When the W7Mo(110) surface [Im-3m] (slab: large) is calculated with RPBE, the adsorption energy of H2O by RPBE is -0.32 eV, the adsorption energy of NH3 by RPBE is -0.71 eV and the adsorption energy of H2O less that of NH3 by RPBE is 0.396 eV.
When the CaZr2Rh3(001) surface [P4/mmm] (slab: large) is calculated with RPBE, the adsorption energy of H2O by RPBE is -0.52 eV, the adsorption energy of NH3 by RPBE is -0.50 eV and the adsorption energy of H2O less that of NH3 by RPBE is -0.025 eV.
We ran RPBE on the (001) surface of KMn2N2 [I4/mmm] and found that its adsorption energy of H2O by RPBE is -0.52 eV.
We ran RPBE on the (111) surface of CoTcSb2O6 [C2/c] (remark: relaxed again to a volume 9% larger than its try's) and found that its adsorption energy of H2O by RPBE is -0.49 eV.
When the ScZrN2(110) surface [P4/mmm] is calculated with RPBE, the adsorption energy of H2O by RPBE is -0.32 eV.
We ran RPBE on the BaY2Se3(10-12) surface [P-3m1] and found that its adsorption energy of H2O by RPBE is -0.47 eV.
When the (100) surface of spinel ZnFe2O4 [Fd-3m] is calculated with RPBE, the adsorption energy of H2O by RPBE is -0.55 eV, the adsorption energy of NH3 by RPBE is -0.63 eV and the adsorption energy of H2O less that of NH3 by RPBE is 0.08 eV.